Calculated properties

GGA-PBEsol gives rhombohedral barium cobalt germanide Ba$_{2}$CoGe in #160 an atomic volume of 33.2 Å³/atom.

r²SCAN predicts that Cd4CoCu3 in P4/mmm (remark: doubtful) has an atomic volume of 15.7 Å³/atom.